Experimentally, Ti0.5Si0.5O2 (alloy) has a static permittivity of 23 (sol-gel film calcined at 600 C, 0.5 kHz to 13 MHz, approximate). DFT (PBEsol) gives titanium orthosilicate (I4̄m2, #119) a static k value of 14.3.